DFT results

V2Ta2BaO11 (R-3m)
functional: DFT (r2SCAN)
NN V–O separation: 1.64 angstrom
NN Ta–O separation: 1.90 angstrom
NN Ba–O separation: 2.82 angstrom

Ba2InTiS5 (Cmc21)
functional: r²SCAN+rVV10
Pugh's ratio B/G: 1.73
longitudinal acoustic velocity: 4.44 km/s
shear-wave speed cs: 2.54 km/s
mean sound velocity vm: 2.82 km/s
Debye temperature (ΘD): 287 K
κph,min: 0.62 W m⁻¹ K⁻¹

Zn2Fr6O5 (Cm)
functional: r²SCAN+rVV10
V/N: 26.8 Å³ per atom

AuHgAg2I6 (P1)
functional: r²SCAN+rVV10
average net Bader charge per Ag atom: 0.36 e
average net Bader charge per Hg atom: 0.43 e
average net Bader charge per Au atom: 0.15 e
average net Bader charge per I atom: -0.22 e